{"compound": "KLiS", "space_group": "No. 129", "system": "(1 0 0) surface plane, slab thickness = 8.5 Å", "method": "HSE06", "average nearest-neighbor distance ⟨dNN⟩ [angstrom]": 2.609, "slab thickness between the outermost nuclei [angstrom]": 6.665, "shortest interatomic distance d_min [angstrom]": 2.357}
{"compound": "Ca2PdAl3", "space_group": "No. 194", "system": "(10-10) surface plane, slab thickness = 9.7 Å", "method": "r2SCAN", "average nearest-neighbor distance ⟨dNN⟩ [angstrom]": 2.841, "slab thickness between the outermost nuclei [angstrom]": 8.268, "shortest interatomic distance d_min [angstrom]": 2.665}